Computed values

Task: estimate the PBE+D3(BJ) result for SnNbS4 (P2/m).
Answer: lattice constant a 5.600 angstrom, b 3.509 angstrom, c-axis length 6.448 angstrom, volumetric mass density 4.454 g/cc, nearest-neighbor distance averaged over all atoms 2.493 angstrom and lattice parameter β (conventional cell) 90.67 deg

Task: estimate the GGA-PBEsol result for TiHf2N2O (I4/mmm) (at 8 GPa).
Answer: lattice constant a 3.107 angstrom, c-axis length 13.04 angstrom, volumetric mass density 11.84 g/cc, nearest-neighbor distance averaged over all atoms 2.153 angstrom, shortest N nearest-neighbour distance 2.140 angstrom and maximum first-shell bond length around nitrogen 2.215 angstrom

Task: estimate the GGA-PBEsol result for GeSi2O6 (C222) (-1% biaxial strain in the (100) plane).
Answer: lattice constant a 5.224 angstrom, b 8.993 angstrom, c-axis length 5.638 angstrom, volumetric mass density 2.819 g/cc, nearest-neighbor distance averaged over all atoms 1.638 angstrom and ε_zz (z normal to the (100) plane) 0.999 %

Task: estimate the GGA-PBE result for Co3DyCaAs4 (I4/mmm).
Answer: lattice constant a 3.992 angstrom and c-axis length 38.41 angstrom

Task: estimate the GGA-PBEsol result for ordered Ga0.8Al0.2As (Imm2) (-1.5% uniaxial strain along [100]).
Answer: lattice constant a 3.968 angstrom, b 20.12 angstrom, c-axis length 5.721 angstrom, volumetric mass density 4.947 g/cc, nearest-neighbor distance averaged over all atoms 2.452 angstrom and shortest Ga nearest-neighbour distance 2.453 angstrom

Q: What does PBE+D3(BJ) give for GeSSe (P3m1)?
A: The lattice constant a is 3.510 angstrom, the c-axis length is 5.837 angstrom, the volumetric mass density is 4.896 g/cc and the nearest-neighbor distance averaged over all atoms is 2.480 angstrom.
Experimentally, GeSSe (β) has a density of 3.6 g/cm³ (after shock compression).

Q: What does GGA-PBE give for BaSrHf2O6 (P4/mmm) (at 3 GPa)?
A: The lattice constant a is 4.145 angstrom, the c-axis length is 8.289 angstrom, the volumetric mass density is 7.905 g/cc and the nearest-neighbor distance averaged over all atoms is 2.234 angstrom.

Q: What does GGA-PBE give for Ga2In2PSbAs2 (C2)?
A: The lattice constant a is 13.32 angstrom, the b is 6.041 angstrom, the c-axis length is 6.041 angstrom, the volumetric mass density is 5.122 g/cc, the nearest-neighbor distance averaged over all atoms is 2.512 angstrom and the lattice parameter β (conventional cell) is 116.4 deg.

Task: estimate the GGA-PBE result for Ni4Sm3Ge4 (I-43m).
Answer: lattice constant a 7.364 angstrom

Q: What does GGA-PBEsol give for Ni2InSb (P21) (at 12 GPa)?
A: The lattice constant a is 4.825 angstrom, the b is 4.932 angstrom, the c-axis length is 4.954 angstrom, the volumetric mass density is 10.01 g/cc, the nearest-neighbor distance averaged over all atoms is 2.518 angstrom and the shortest Sb nearest-neighbour distance is 2.483 angstrom.

Task: estimate the GGA-PBEsol result for Ga2ScYO6 (P21/c) (-2% biaxial strain in the (001) plane).
Answer: lattice constant a 5.200 angstrom, b 5.186 angstrom, c-axis length 9.851 angstrom, volumetric mass density 5.347 g/cc, nearest-neighbor distance averaged over all atoms 1.896 angstrom and shortest O nearest-neighbour distance 1.824 angstrom

Task: estimate the r2SCAN meta-GGA result for Li6O2ClBr (P4/mmm) (+2% biaxial strain in the (001) plane).
Answer: lattice constant a 3.980 angstrom, c-axis length 7.707 angstrom, volumetric mass density 2.571 g/cc, nearest-neighbor distance averaged over all atoms 2.114 angstrom, shortest Li nearest-neighbour distance 1.893 angstrom and maximum first-shell bond length around lithium 1.990 angstrom

Q: What does PBE+D3(BJ) give for Au5HBr4 (I4/mmm)?
A: The lattice constant a is 11.42 angstrom, the volumetric mass density is 8.127 g/cc and the nearest-neighbor distance averaged over all atoms is 2.245 angstrom.

Task: estimate the GGA-PBEsol result for Sn3S2Se (Immm) (-3% biaxial strain in the (100) plane).
Answer: lattice constant a 4.207 angstrom, b 5.640 angstrom, c-axis length 11.93 angstrom, volumetric mass density 5.855 g/cc, nearest-neighbor distance averaged over all atoms 2.821 angstrom and shortest S nearest-neighbour distance 2.822 angstrom

Task: estimate the GGA-PBEsol result for TiSrY2O6 (R32) (at 4 GPa).
Answer: lattice constant a 5.772 angstrom, c-axis length 14.55 angstrom, volumetric mass density 4.857 g/cc, nearest-neighbor distance averaged over all atoms 2.014 angstrom, shortest Y nearest-neighbour distance 2.119 angstrom and maximum first-shell bond length around yttrium 2.345 angstrom

Q: What does r2SCAN+D3(BJ) give for Sb4SeTe5 (Cm)?
A: The lattice constant a is 15.21 angstrom, the b is 4.206 angstrom, the c-axis length is 10.17 angstrom, the volumetric mass density is 6.178 g/cc, the nearest-neighbor distance averaged over all atoms is 2.806 angstrom and the lattice parameter β (conventional cell) is 95.98 deg.